Computed values

## (100) Ti₂RuSi₂ surface (space group P4/mbm), 12.3 Å film
PET-MAD-S 1.6 (machine-learned potential) results
surface energy σ: 2.5 J/m2

## W₂PtPd₃, (110)-oriented film, about 9 Å thick (on the ordered crystal's own axes)
WC results
density of states N(E) averaged over approximately E_F ± 0.2 eV: 0.595 states/eV per atom